{"compound": "the gas-phase dissociation BMe2Br → BMeBr + CH3", "method": "CCSD(T)//ωB97X-D3(BJ)", "remark": "not checked against measurements", "ΔE_diss(0 K) [eV]": 4.44}